DFT results

HSE06 gives an O vacancy with 2 added H near the a-SiO2/a-InGaZnO4 interface (model 2) (depth in a-InGaZnO4 = 3.2 Å, relative to interface 1) (remark: one site in one model; a nearby site is lower; a lower state of another sort isn't counted; a lower structure may be missing; the passivant doesn't stay bonded at the defect; the defect moves or rebonds away from this site; an unsure charge correction; its depth differs with its charge; not checked against measurements) an energy change on passivation, atoms exchanged with H2 molecules, Fermi level at midgap of amorphous InGaZnO4 (negative if exothermic) of -4.52 eV.